- Cu4Au2La3 (space group C2/m), neutral Au-site vacancy (VAu), 27-atom cell, from the pure elements: MACE-MPA-0 (machine-learned potential) formation energy 2.01 eV
- SrCa2Ga2 (space group P4/mbm), neutral Ga vacancy, 30-atom cell, from the pure elements: DFT-PBEsol formation energy 1.12 eV